DFT results

| Crystal | Theory | Remark | ΔE$_{seg}$ (reference: same defect in bulk TiN, negative = segregation favored) [eV] |
|---|---|---|---|
| diffusion of the N self-interstitial along the Σ13 (510)[001] symmetric tilt grain boundary in rock-salt TiN | DFT (PBEsol) | not checked against measurements | -4.30 |